Computed values

Q: What does DD-PBE0 on HSE06 geometries give for a Mg-for-Zr substitution adjacent to a C-for-O substitution in baddeleyite (ZrO2) (charge -1, spin 1/2, on the O site with 3 Zr at a mean 2.09 Å, about C1 symmetry, nucleus: Zr with 6 O at 2.10 to 2.29 Å and 1 C at 2.38 Å, 2.38 Å from the atom with the most spin) (remark: this charge is never the stable one; the isotropic part is numerically unsure by about 3 MHz; the isotropic part lacks core polarization)?
A: The ⁹¹Zr Fermi contact term A_iso is -46.2 MHz.